First-principles data

With transition-state theory on r2SCAN+rVV10, we obtain for the reaction N-H* + Hf(NMe2)4 → N-Hf(NMe2)3* + HNMe2 (Hf(NMe2)4 = tetrakis(dimethylamido)hafnium) at a full inhibitor layer of phenol (bound by phenol → C6H5O* + H*; 1.7 per nm²) on amorphous Si$_{3}$N$_{4}$ with surface densities of 4.3 NH$_{2}$ and 4.3 NH per nm² (1.16 nm² slab cell, gas phase at 10 Pa) (remark: not checked against measurements; its edge-sharing tetrahedra may be unusually reactive; one patch of a glass that a learned potential made; the slab has a lower form; with estimated vibrations) an Arrhenius activation energy of the surface reaction starting from the adsorbed state at 250 °C of 0.76 eV, a log10 of the prefactor of the reaction from the adsorbed state in s⁻¹ at 250 °C of 10.5, a log10 of the first-order rate constant for reaction of the adsorbed species, in s⁻¹, at 250 °C of 3.2, a log10 of the backward rate constant (s⁻¹) at 250 °C of 10.7 and a base-10 logarithm of the reactive sticking coefficient, 250 °C of -6.1.

Calculations on the reaction [C4H9S]* + HfCp2Cl2 → Cl* + [C4H9S]Hf(C5H5)2Cl (HfCp2Cl2 = dichlorobis(cyclopentadienyl)hafnium) at a full inhibitor layer of butanethiol (bound by BuSH → C4H9S* + ½ H2; 6.1 per nm²) on W(110) (clean surface) (1.48 nm² slab cell, gas phase at 10 Pa) with transition-state theory on optB88-vdW//r2SCAN+rVV10 (remark: not checked against measurements; an inhibitor lifts off the surface, over an unknown barrier; from a constrained structure, not a true saddle; the final products' energy is unknown; with estimated vibrations) yield a log10 of the net rate per site in s⁻¹ at 150 °C, for this reaction in the absence of competing ones of -67.8, a log10 of the net rate per site in s⁻¹ at 250 °C, for this reaction in the absence of competing ones of -55.2 and a log10 of the net rate per site in s⁻¹ at 350 °C, for this reaction in the absence of competing ones of -46.6.

Calculations on the reaction O-[C10H23Si]* + HfCl4 → O-HfCl3* + [C10H23Si]Cl at a full inhibitor layer of (dimethylamino)dimethyl(octyl)silane (bound by SiMe2(nOct)(NMe2) + H* → SiC10H23* + C2H7N; 2.8 per nm²), less one molecule per cell, on amorphous SiO2 with 4.1 OH per nm² (1.45 nm² cell) with optB88-vdW//r2SCAN+rVV10 (remark: not checked against measurements; an unconfirmed saddle; one patch of a glass that a learned potential made; the reference layer relaxed to a lower form; the slab has a lower form) yield a transition-state energy referenced to the reactants at infinite separation of 1.13 eV and an E$_{TS}$ − E$_{IS}$, with the adsorbed state as initial state (IS) of 2.08 eV.

With transition-state theory on rev-vdW-DF2//r2SCAN+rVV10, we obtain for the reaction [C4H9S]* + MoO2Cl2 → Cl* + [C4H9S]MoO2Cl at a full inhibitor layer of butanethiol (bound by BuSH + F* → C4H9S* + HF; 4.2 per nm²) on amorphous HfO$_{2}$ bearing 6.7 fluorine atoms per square nanometer (1.19 nm² slab cell, gas phase at 10 Pa) (remark: not checked against measurements; an unconfirmed saddle; one patch of a glass that a learned potential made; the slab has a lower form; with estimated vibrations) an Arrhenius activation energy of the surface reaction starting from the adsorbed state at 400 °C of 0.39 eV, a log10 of the first-order rate constant for reaction of the adsorbed species, in s⁻¹, at 400 °C of 10.3, a log10 of the backward rate constant (s⁻¹) at 400 °C of 11.4 and a base-10 logarithm of the reactive sticking coefficient, 400 °C of -2.0.